Calculations on SrCa2AsBr3 in P4/mmm with LAK yield a harmonic mean of the directional hole effective masses of 0.414 m₀ and an energy relative to the composition-weighted average of Ca3AsBr3 and Sr3AsBr3 in their Pm-3m forms of 20.29 meV atom⁻¹.
With PBEsol+D3(BJ), we obtain for a nanosheet of In2TeSe in No. 160 (3-layer slab) a harmonic mean of the directional hole effective masses of 1.627 m₀.
With PBEsol, we obtain for Mg2SSe in No. 166 a harmonic mean of the directional hole effective masses of 0.390 m₀.
With PBE, we obtain for Lu2Y2S5O in No. 5 a harmonic mean of the directional hole effective masses of 1.032 m₀ and an energy relative to the composition-weighted average of YLuO3 and YLuS3 in their R32 forms of 58.12 meV atom⁻¹.
With PBEsol, we obtain for SiGe5N8 in R-3m a harmonic mean of the directional hole effective masses of 0.756 m₀, a polycrystalline shear modulus in the Voigt-Reuss-Hill approximation of 179.4 GPa, a Young's modulus E in the Hill approximation of 432.4 GPa, a maximum zone-centre vibrational frequency of the computational cell of 848.6 cm⁻¹, an energy relative to the composition-weighted average of Si3N4 and Ge3N4 in their Fd-3m forms of -0.483 meV atom⁻¹ and a Poisson's ratio from the Hill-averaged bulk and shear moduli of 0.205.
With rev-vdW-DF2, we obtain for a nanosheet of orthorhombic SnSe in No. 62 (2-layer slab) a harmonic mean of the directional hole effective masses of 0.177 m₀.
With GLLB-SC, we obtain for Mo2S3Te in No. 8 a harmonic mean of the directional hole effective masses of 1.026 m₀.
With PBEsol, we obtain for InAl2F9 in No. 164 (remark: doubtful) a harmonic mean of the directional hole effective masses of 2.574 m₀.
With PBEsol, we obtain for SnGeSi6O16 in No. 12 a harmonic mean of the directional hole effective masses of 1.288 m₀ and an energy relative to the composition-weighted average of GeSi3O8 and SnSi3O8 in their C2/m forms of 10.48 meV atom⁻¹.
Calculations on Al8P3As2Sb3 in No. 6 with PBEsol yield a harmonic mean of the directional hole effective masses of 0.249 m₀.
Calculations on Al2Ga2InP5 in No. 6 with PBEsol yield a harmonic mean of the directional hole effective masses of 0.267 m₀ and an energy relative to the composition-weighted average of Ga3Al2P5 and In3Al2P5 in their Cm forms of 6.905 meV atom⁻¹.
With SCAN, we obtain for Nowotny–Juza ZnLiP a harmonic mean of the directional hole effective masses of 0.241 m₀.
Calculations on Ga4NAs3 in I-42m with r2SCAN (remark: doubtful: the gap is so narrow that the bands may be inverted) yield a harmonic mean of the directional hole effective masses of 0.079 m₀.
Calculations on SnPbSi2O8 in Pm with PBE yield a harmonic mean of the directional hole effective masses of 2.639 m₀.
Calculations on K2AuAs in Cmcm with PBEsol (remark: doubtful) yield a harmonic mean of the directional hole effective masses of 1.395 m₀.
With PBE+D3(BJ), we obtain for AgSO3F in No. 12 (remark: doubtful) a harmonic mean of the directional hole effective masses of 4.342 m₀.